First-principles data

3-layer stack of InSe in AbbA BccB CbbC stacking, stacking written from the bottom layer up, anion sites capitalized by rev-vdW-DF2 (remark: not checked against measurements) -> computed energy gap 0.7 eV
Al-doped monoclinic HfO2 (P21/c) with Al on 6.25% of cation sites and charge-compensating vacancies on 1.56% of O sites, epitaxially strained to the (111) plane of the polar phase at -2% biaxial strain, in its own lowest-energy orientation, single Hf30Al2O63 SQS by HSE06 on r2SCAN+rVV10 geometries (remark: not checked against measurements; the monoclinic phase is strongly distorted) -> computed energy gap (counting any defect levels) 5.6 eV
wurtzite GaN with Y on 41.7% of the cation sites, stress-free, one quasi-random Ga28Y20N48 cell by GGA-PBEsol (remark: the same calculation in HSE06 missed its lab check) -> computed energy gap (counting any defect levels) 1.7 eV
w-GaN:Sc with Sc at 41.7% of cation sites, (0001) film, -1% biaxial strain, one Ga28Sc20N48 SQS, lowest-barrier unconstrained switching path found, 48 f.u. by HSE06 on r2SCAN+rVV10 geometries -> computed energy gap (at the transition state) 3.5 eV
t-HfO2:B (P42/nmc) with 6.25% B on the cation sublattice and 1.56% charge-compensating V_O on the O sublattice, 0 GPa, Hf30B2O63 quasirandom supercell, single configuration by HSE (remark: not checked against measurements; the tetragonal cell is distorted, and is tetragonal only on average) -> computed energy gap (counting any defect levels) 5.9 eV
vacancy-compensated Mg-doped Pca2₁ ZrO2, Mg on 3.12% of cation sites and vacancies on 1.56% of O sites, (001) film, +1% biaxial strain, one Zr31MgO63 SQS by r²SCAN (remark: not checked against measurements) -> computed energy gap (counting any defect levels) 4.0 eV
AbA BcB-stacked WS2 bilayer at 0° twist, compressive normal stress of 8 GPa across the layers, letters run bottom to top, capital letters denote anions by LDA (remark: not checked against measurements) -> computed energy gap 0.9 eV
monoclinic HfO2, space group P21/c, with Si substituted on 6.25% of the cation sublattice, epitaxially strained to the (001) plane of the polar phase at 0% biaxial strain, in its own lowest-energy orientation, single Hf30Si2O64 SQS by HSE06 on r2SCAN+rVV10 geometries (remark: not checked against measurements) -> computed energy gap (counting any defect levels) 5.9 eV
(Sc, Li) co-doped anatase TiO2 (1 Sc_Ti + 1 Li_i in 8 f.u.), minimum-energy configuration among those examined, symmetry P1, at zero applied stress by HSE06 on r2SCAN+rVV10 geometries (remark: not checked against measurements; functionals give different space groups) -> computed energy gap 3.4 eV
wz-AlN with In on 8.33% of all cation sites, ordered into alternate cation layers along c, no applied stress, Al44In4N48 supercell, polarization reversed uniformly by way of the layered hexagonal phase by HSE06 on r2SCAN+rVV10 geometries -> computed energy gap (at the transition state) 4.0 eV
SrTiO3 (perovskite, 8 f.u. cell, 2 La in place of Sr, 2 Sc in place of Ti), one quasi-random cell, stress-free, space group Cc by r2SCAN+rVV10 (remark: not checked against measurements) -> computed energy gap 2.6 eV
rock salt AlN with Er on 33.3% of the cation sites, stress-free, one quasi-random Al32Er16N48 cell by GGA-PBEsol (remark: the same calculation in HSE06 missed its lab check; 4f levels left out) -> computed energy gap (counting any defect levels) 1.5 eV
non-polar orthorhombic (Pbcn) Hf0.5Zr0.5O2 with Ce on 6.25% of the cation sites, stress-free, one quasi-random Hf15Zr15Ce2O64 cell by r2SCAN+rVV10 (remark: not checked against measurements) -> computed energy gap (counting any defect levels) 2.5 eV
single layer of NbOI2-type NbOBr2, at -2% strain along the metal-oxygen chain axis with the other axis held, relaxed from a polar start by HSE06 on r2SCAN+rVV10 geometries (remark: not checked against measurements; it has no polar well) -> computed energy gap 1.8 eV
polar orthorhombic (Pca21) ZrO2 with La on 6.25% of the cation sites and compensating vacancies on 1.56% of the O sites, (001) film at -3% biaxial strain, one quasi-random Zr30La2O63 cell by HSE06 on r2SCAN+rVV10 geometries (remark: not checked against measurements) -> computed energy gap (counting any defect levels) 5.1 eV
a bilayer of WSSe (S-W-Se from the bottom) on MoSSe (S-Mo-Se from the bottom) in AbA CbC stacking, sites lettered from the bottom, anions in capitals, strained to a common lattice by HSE06 on r2SCAN+rVV10 geometries (remark: not checked against measurements) -> computed energy gap 1.6 eV
monoclinic (P21/c) HfO2 with Ce on 6.25% of the cation sites, clamped to the polar phase's (001) plane at 0% biaxial strain, in its own lowest orientation, one quasi-random Hf30Ce2O64 cell by HSE06 on r2SCAN+rVV10 geometries (remark: not checked against measurements) -> computed energy gap (counting any defect levels) 4.2 eV
tetragonal (P42/nmc) HfO2 doped with Y on 6.25% of the cation sites, with compensating vacancies on 1.56% and uncompensated vacancies on 3.12% of the O sites, 0 GPa, Hf30Y2O61 quasirandom supercell, single configuration by r²SCAN (remark: not checked against measurements) -> computed energy gap (counting any defect levels) 1.4 eV
rutile-structured TiO2 with 2 erbium substituted for titanium and 1 missing oxygen atom per 12 formula units, most stable configuration found, stress-free, Pm symmetry by DD-PBE0 on r2SCAN+rVV10 geometries (remark: not checked against measurements; the rutile cell can't hold a distortion that may lower it; its symmetry isn't settled; 4f levels left out) -> computed energy gap 3.5 eV
La/Na-substituted SrTiO3 in the perovskite structure (1 Sr-site La and 1 Sr-site Na per 8 f.u.), minimum-energy configuration among those examined, symmetry C2, at zero applied stress by r2SCAN+rVV10 (remark: not checked against measurements) -> computed energy gap 2.5 eV
w-Al0.83Sc0.17N:Y with Y at 16.7% of cation sites, 0 GPa, Al32Sc8Y8N48 quasirandom supercell, single configuration by HSE06 on r2SCAN+rVV10 geometries (remark: this method missed its lab check) -> computed energy gap (counting any defect levels) 4.2 eV
antipolar orthorhombic (Pbca) ZrO2 doped with 6.25 cat.% Cr, charge-compensated by oxygen vacancies on 1.56% of the O sites, 0 GPa, Zr30Cr2O63 quasirandom supercell, single configuration by HSE06 on r2SCAN+rVV10 geometries (remark: not checked against measurements) -> computed energy gap (counting any defect levels) 4.4 eV
w-Al0.83Sc0.17N:Lu with Lu at 16.7% of cation sites, 0 GPa, Al32Sc8Lu8N48 quasirandom supercell, single configuration by HSE (remark: this method missed its lab check) -> computed energy gap (counting any defect levels) 4.5 eV
Ca-substituted perovskite SrTiO3 (4 Ca on Sr sites per 8 formula units), one quasi-random cell, (001) film at +3% biaxial strain, space group Pm by HSE06 on r2SCAN+rVV10 geometries (remark: not checked against measurements; for one orientation of the dopants) -> computed energy gap 4.0 eV